compound	system	method	remark	result
H₂S adsorbate on hydroxylated rutile SnO₂(110) with surface densities of 4.7 nm⁻² terminal OH and 4.7 nm⁻² bridging OH	0.78 intact molecules per nm²	r2SCAN+rVV10	-	distortion energy of the surface on adsorption 0.09 eV; ΔE_def of the adsorbate 0.00 eV; interaction term of the adsorption energy, with adsorbate and surface in their deformed geometries -0.46 eV; dispersion component of the adsorption energy from the nonlocal correlation functional -0.14 eV; ZPE change on adsorption 0.06 eV; highest harmonic ν̃ of the adsorbate 2674 cm^-1
GaCl3 adsorbed on fluorinated α-Al2O3(0001), with 15.3 bridging F per nm²	coverage 0.73 per nm², intact	r2SCAN+rVV10	-	distortion energy of the surface on adsorption 0.01 eV; ΔE_def of the adsorbate 0.01 eV; interaction term of the adsorption energy, with adsorbate and surface in their deformed geometries -0.41 eV; dispersion component of the adsorption energy from the nonlocal correlation functional -0.27 eV; ZPE change on adsorption 0.01 eV; highest harmonic ν̃ of the adsorbate 461 cm^-1
dicobalt hexacarbonyl tert-butylacetylene adsorbed on α-cristobalite SiO2(101) with 4.9 single silanols per nm²	coverage 0.61 per nm², intact	r2SCAN+rVV10	-	distortion energy of the surface on adsorption 0.07 eV; ΔE_def of the adsorbate 0.02 eV; interaction term of the adsorption energy, with adsorbate and surface in their deformed geometries -0.95 eV; dispersion component of the adsorption energy from the nonlocal correlation functional -0.56 eV
AlMe2Cl adsorbed on hydroxylated hexagonal La2O3(0001), with 10.0 OH per nm²	0.83 intact molecules per nm²	r2SCAN+rVV10	one of several forms of this termination; the surface is metastable, as it has a lower form	distortion energy of the surface on adsorption 0.74 eV; ΔE_def of the adsorbate 0.77 eV; interaction term of the adsorption energy, with adsorbate and surface in their deformed geometries -4.33 eV; dispersion component of the adsorption energy from the nonlocal correlation functional -0.34 eV
MoF₆ on Co(0001)-(1×1)-H with H in fcc hollow sites	1.19 intact molecules per nm²	r2SCAN+rVV10	-	distortion energy of the surface on adsorption 0.02 eV; ΔE_def of the adsorbate 0.09 eV; interaction term of the adsorption energy, with adsorbate and surface in their deformed geometries -0.74 eV; dispersion component of the adsorption energy from the nonlocal correlation functional -0.27 eV
Hf(NMe2)4 adsorbed on bare Pt(111)	coverage 0.94 per nm², intact	r2SCAN+rVV10	-	distortion energy of the surface on adsorption 0.26 eV; ΔE_def of the adsorbate 3.04 eV; interaction term of the adsorption energy, with adsorbate and surface in their deformed geometries -7.52 eV; dispersion component of the adsorption energy from the nonlocal correlation functional -1.45 eV
Ru(EtCp)2 adsorbed on bare Cu2O(111)	0.81 intact molecules per nm²	r2SCAN+rVV10	the surface is metastable, as it has a lower form	distortion energy of the surface on adsorption 0.46 eV; ΔE_def of the adsorbate 0.16 eV; interaction term of the adsorption energy, with adsorbate and surface in their deformed geometries -2.27 eV; dispersion component of the adsorption energy from the nonlocal correlation functional -0.72 eV
Ti(OiPr)4 adsorbed on bare TiN(100)	0.56 intact molecules per nm²	r2SCAN+rVV10	-	distortion energy of the surface on adsorption 0.98 eV; ΔE_def of the adsorbate 3.68 eV; interaction term of the adsorption energy, with adsorbate and surface in their deformed geometries -9.03 eV; dispersion component of the adsorption energy from the nonlocal correlation functional -1.40 eV
trimethylgallium, Ga(CH3)3, on bare Ir(111)	0.98 intact molecules per nm²	r2SCAN+rVV10	at best metastable, as a reacted form is lower in r2SCAN+rVV10	distortion energy of the surface on adsorption 0.04 eV; ΔE_def of the adsorbate 0.20 eV; interaction term of the adsorption energy, with adsorbate and surface in their deformed geometries -0.81 eV; dispersion component of the adsorption energy from the nonlocal correlation functional -0.40 eV
atomic Cl adsorbed on bare bixbyite In2O3(111)	coverage 0.56 per nm²	r2SCAN+rVV10	-	distortion energy of the surface on adsorption 1.21 eV; interaction term of the adsorption energy, with adsorbate and surface in their deformed geometries -3.33 eV; dispersion component of the adsorption energy from the nonlocal correlation functional -0.17 eV; ZPE change on adsorption 0.03 eV; highest harmonic ν̃ of the adsorbate 226 cm^-1
acetic acid adsorbed on a free monolayer of h-BN	0.74 intact molecules per nm²	r2SCAN+rVV10	-	distortion energy of the surface on adsorption 0.01 eV; ΔE_def of the adsorbate 0.00 eV; interaction term of the adsorption energy, with adsorbate and surface in their deformed geometries -0.33 eV; dispersion component of the adsorption energy from the nonlocal correlation functional -0.19 eV
HfF₄ adsorbed on silicon (100)-(2×1) terminated with one H per dimer atom	0.85 intact molecules per nm²	r2SCAN+rVV10	-	distortion energy of the surface on adsorption 0.02 eV; ΔE_def of the adsorbate 0.08 eV; interaction term of the adsorption energy, with adsorbate and surface in their deformed geometries -0.71 eV; dispersion component of the adsorption energy from the nonlocal correlation functional -0.26 eV; ZPE change on adsorption 0.01 eV; highest harmonic ν̃ of the adsorbate 664 cm^-1
TiCl₄ adsorbed on GaN(101̄0) whose surface Ga and N atoms each bind a single F and a single H, respectively	1.01 intact molecules per nm²	r2SCAN+rVV10	at best metastable, as a reacted form is lower in r2SCAN+rVV10	distortion energy of the surface on adsorption 0.19 eV; ΔE_def of the adsorbate 1.00 eV; interaction term of the adsorption energy, with adsorbate and surface in their deformed geometries -2.30 eV; dispersion component of the adsorption energy from the nonlocal correlation functional -0.46 eV; ZPE change on adsorption 0.02 eV; highest harmonic ν̃ of the adsorbate 457 cm^-1
RuO4 adsorbed on bare anatase TiO2(101)	coverage 0.86 per nm², intact	r2SCAN+rVV10	-	distortion energy of the surface on adsorption 0.12 eV; ΔE_def of the adsorbate 0.02 eV; interaction term of the adsorption energy, with adsorbate and surface in their deformed geometries -0.98 eV; dispersion component of the adsorption energy from the nonlocal correlation functional -0.31 eV; ZPE change on adsorption 0.02 eV; highest harmonic ν̃ of the adsorbate 993 cm^-1
hexafluorobutadiene adsorbed on hydroxylated monoclinic HfO2(-111), with 2.3 terminal OH, 2.3 bridging OH and 2.3 H2O per nm²	coverage 0.76 per nm², intact	r2SCAN+rVV10	at best metastable, as a reacted form is lower in r2SCAN+rVV10	distortion energy of the surface on adsorption 0.07 eV; ΔE_def of the adsorbate 0.02 eV; interaction term of the adsorption energy, with adsorbate and surface in their deformed geometries -0.85 eV; dispersion component of the adsorption energy from the nonlocal correlation functional -0.43 eV
atomic Cl adsorbed on H-covered Ru(0001) (1 ML H in fcc sites)	coverage of 0.99 nm⁻²	r2SCAN+rVV10	-	distortion energy of the surface on adsorption 1.04 eV; interaction term of the adsorption energy, with adsorbate and surface in their deformed geometries -3.51 eV; dispersion component of the adsorption energy from the nonlocal correlation functional -0.21 eV; ZPE change on adsorption 0.03 eV; highest harmonic ν̃ of the adsorbate 244 cm^-1
dicobalt hexacarbonyl tert-butylacetylene adsorbed on Si0.5Ge0.5(100)-(2×1), with one H on each dimer atom	0.41 intact molecules per nm²	r2SCAN+rVV10	one random arrangement of the alloy	distortion energy of the surface on adsorption 0.01 eV; ΔE_def of the adsorbate 0.01 eV; interaction term of the adsorption energy, with adsorbate and surface in their deformed geometries -0.64 eV; dispersion component of the adsorption energy from the nonlocal correlation functional -0.52 eV
EtCOOH adsorbed on bare RuO2(110)	0.85 intact molecules per nm²	r2SCAN+rVV10	the slab's magnetism is unchecked; the slab's magnetism is probably much exaggerated; at best metastable, as a reacted form is lower in r2SCAN+rVV10	distortion energy of the surface on adsorption 0.14 eV; ΔE_def of the adsorbate 0.42 eV; interaction term of the adsorption energy, with adsorbate and surface in their deformed geometries -2.46 eV; dispersion component of the adsorption energy from the nonlocal correlation functional -0.34 eV
SiH₄ adsorbed at the bare (0001) face of β-Si₃N₄	0.67 intact molecules per nm²	r2SCAN+rVV10	the surface is metastable, as it has a lower form; at best metastable, as a reacted form is lower in r2SCAN+rVV10	distortion energy of the surface on adsorption 0.18 eV; ΔE_def of the adsorbate 0.25 eV; interaction term of the adsorption energy, with adsorbate and surface in their deformed geometries -1.41 eV; dispersion component of the adsorption energy from the nonlocal correlation functional -0.20 eV; ZPE change on adsorption 0.08 eV; highest harmonic ν̃ of the adsorbate 2336 cm^-1
C₂H₆ on W(110) with one threefold-hollow O per two surface W atoms in a (2×1) arrangement	0.88 intact molecules per nm²	r2SCAN+rVV10	-	distortion energy of the surface on adsorption 0.00 eV; ΔE_def of the adsorbate 0.01 eV; interaction term of the adsorption energy, with adsorbate and surface in their deformed geometries -0.33 eV; dispersion component of the adsorption energy from the nonlocal correlation functional -0.23 eV
TaCl₅ adsorbed on θ-TaN(0001) terminated by a complete layer of NH at the sites of the next N	1.12 intact molecules per nm²	r2SCAN+rVV10	an idealized termination	distortion energy of the surface on adsorption 0.02 eV; ΔE_def of the adsorbate 0.12 eV; interaction term of the adsorption energy, with adsorbate and surface in their deformed geometries -0.97 eV; dispersion component of the adsorption energy from the nonlocal correlation functional -0.50 eV; ZPE change on adsorption 0.00 eV; highest harmonic ν̃ of the adsorbate 424 cm^-1
SiH(NMe2)3 adsorbed on fluorinated monoclinic ZrO2(-111), with 18.0 F per nm²	0.75 intact molecules per nm²	r2SCAN+rVV10	the surface is metastable, as it has a lower form	distortion energy of the surface on adsorption 0.25 eV; ΔE_def of the adsorbate 0.21 eV; interaction term of the adsorption energy, with adsorbate and surface in their deformed geometries -1.39 eV; dispersion component of the adsorption energy from the nonlocal correlation functional -0.63 eV
adsorbed Cl₂ on β-Ga₂O₃(010) after fluorination to 2.9 terminal plus 8.7 bridging F per nm²	0.73 intact molecules per nm²	r2SCAN+rVV10	the surface is metastable, as it has a lower form	distortion energy of the surface on adsorption 0.14 eV; ΔE_def of the adsorbate 0.00 eV; interaction term of the adsorption energy, with adsorbate and surface in their deformed geometries -0.81 eV; dispersion component of the adsorption energy from the nonlocal correlation functional -0.18 eV; ZPE change on adsorption 0.03 eV; highest harmonic ν̃ of the adsorbate 509 cm^-1
SiH2(NMe2)2 adsorbed on bare Cu(111)	1.14 intact molecules per nm²	r2SCAN+rVV10	-	distortion energy of the surface on adsorption 0.12 eV; ΔE_def of the adsorbate 1.12 eV; interaction term of the adsorption energy, with adsorbate and surface in their deformed geometries -2.75 eV; dispersion component of the adsorption energy from the nonlocal correlation functional -0.72 eV